First-principles data

compound, space group, case, theory, remark, result
Sc₃HfN₄, Cmmm, under uniaxial strain of -2% in the [001] direction, MACE-MPA-0 (machine-learned potential), -, strain-induced change in total energy 6.368 meV atom⁻¹; axial stress under uniaxial loading (tensile positive) -9.057 GPa
HgAsSb, P3m1, "(0001) biaxial strain, ε = -1%", SevenNet-0+D3(BJ) (machine-learned potential), -, strain-induced change in total energy 0.642 meV atom⁻¹; average in-plane stress (tensile positive) -0.420 GPa
Zr3InN, Pm-3m, -3% uniaxial strain along [001], PBEsol, doubtful, strain-induced change in total energy 2.481 meV atom⁻¹
Rh₇Al, Fm3̄m, "(001) biaxial strain, ε = -2.25%", PET-MAD-S 1.6 (machine-learned potential), -, strain-induced change in total energy 17.67 meV atom⁻¹; average in-plane stress (tensile positive) -9.720 GPa